Pt14HfMg [P4/mmm, No. 123], neutral missing Pt atom (site 4 of 5), relative to the pure elements, supercell of 32 atoms
functional: PET-OMAD-S (machine-learned potential)
defect formation energy: 1.52 eV

Y3MgC [Pm-3m, No. 221], neutral missing Mg atom, relative to the pure elements, supercell of 40 atoms
functional: PET-MAD-S 1.6 (machine-learned potential)
defect formation energy: 1.64 eV